Computed values

We ran transition-state theory on r2SCAN+rVV10 on W(CO)6 adsorbed on a full inhibitor layer of aniline (bound by aniline → C6H6N* + ½ H2; 2.7 per nm²), less one molecule per cell, on clean W(110) surface (cell footprint 1.48 nm², gas pressure set to 10 Pa) (remark: not checked against measurements; with estimated vibrations) and found that its log10(equilibrium coverage) of the molecularly adsorbed species at 250 °C, as a fraction of sites and with reactions neglected is -9.9. When the reaction [C4H10O3Si]H* + Hf(NMe2)4 → [C4H10O3Si]Hf(NMe2)3* + HNMe2 (Hf(NMe2)4 = tetrakis(dimethylamido)hafnium) at a full inhibitor layer of butyltrihydroxysilane (bound by Si(nBu)(OH)3 → SiC4H11O3* + ½ H2; 5.1 per nm²), less one molecule per cell, on bare Ru(0001) (1.57 nm² cell, gas at 10 Pa) is calculated with transition-state theory on rev-vdW-DF2//r2SCAN+rVV10 (remark: not checked against measurements; a product has no bond to the surface, and might desorb; the reference layer relaxed to a lower form; with estimated vibrations), the log10 of the backward rate constant (s⁻¹) at 250 °C is 4.9.